crystal & symmetry & system & functional & remark & result \\
\hline
O-transfer step from adsorbed WOI3 to the W(110) surface, WOI3* → WI3* + O* & - & - & harmonic transition-state theory on optB88-vdW//rev-vdW-DF2 & the same calculation in rev-vdW-DF2 missed its lab check on barriers; further bonds break past the saddle & log10 of the forward rate constant in s⁻¹ (200 °C) 10.7; log10 of the forward rate constant in s⁻¹ (300 °C) 11.1; log10 of the forward rate constant in s⁻¹ (400 °C) 11.3 \\
Zn2SnO4 (P4122) with H on 6.25% of the O sites (3.1×10²¹ cm⁻³) & - & periodic array of neutral dopants, site beside 3 Zn and 1 Sn, at the undoped r2SCAN lattice, site symmetry 1, no spin-orbit coupling & TASK on r2SCAN geometries & not checked against measurements; its carriers are neither clearly free nor bound & shift on doping of the lowest level into which the valence band edge splits -0.138 eV; spectral weight of the lowest level into which the valence band edge splits 23 %; shift on doping of the second-lowest level into which the valence band edge splits 0.015 eV; spectral weight of the second-lowest level into which the valence band edge splits 51 % \\
Si-doped BP (F-43m, 6.7×10²⁰ cm⁻³, 1.56% of P sites substituted) & - & neutral dopants in a periodic supercell, undoped r2SCAN lattice parameters, without SOC & HSE06 on r2SCAN geometries & not checked against measurements & band velocity relative to the undoped band's (corrected for the array's band folding, at the Fermi surface) 0.96; spectral weight kept by the unfolded band (at the Fermi surface) 89 %; share of the band on Si (at the Fermi surface) 3.3 %; share of the band on the replaced atom before doping (at the Fermi surface) 0.9 % \\
wurtzite GaN & P63mc & B on Ga's site next to Li on Ga's site, net spin 0 μB at charge 0 and 1 μB at charge -1 & DD-r2SCAN & the same atoms are lower as another defect; a lower electronic state was found; from an extrapolated curve; such values missed their lab check & relaxation energy (charge -1, from the geometry of charge 0) 3.42 eV \\
Ti(NH2)I3 + NH3 → Ti(NH2)2I2 + HI (gas-phase protonolysis) & - & - & ωB97M-V//ωB97X-D3(BJ) & this method missed its lab check on activation energies; the saddle lies below the separated products & activation enthalpy at 298 K (from separated reactants, singlet path) 44.9 kJ/mol \\
2H-molybdenum(IV) telluride & - & Ta_i, chemical potentials referenced to the elemental phases & r2SCAN+rVV10 with HSE06 band edges & a lower state may be missing; not converged with the cell's size; not checked against measurements & formation energy with Fermi level in mid gap 1.88 eV; most stable charge with Fermi level in mid gap 0.00 e \\
free-standing ZrO2 slab (parent phase: monoclinic P21/c, orientation: (-111), cation layers: 6) & - & 2 H2O per face per 44 Å² cell, 1 Sr_Zr and 1 O vacancy, second-layer cation dopants & LDA on r2SCAN+rVV10 geometries & not checked against measurements & solution energy (taking up rock-salt SrO and giving off monoclinic ZrO2) 1.081 eV per Sr \\
polar Pca2₁ phase of Hf0.5Zr0.5O2 with 6.25 cat.% Ca and 12.5 cat.% Ta & - & zero stress, single Hf13Zr13Ta4Ca2O64 SQS, single domain, axis 1 ∥ long axis, axis 3 ∥ P (fluorite reference) & r2SCAN+rVV10 & - & clamped-ion piezoelectric constant e33 0.62 C/m²; internal-strain part of the piezoelectric constant e33 -2.29 C/m²; clamped-ion elastic constant C33 438 GPa \\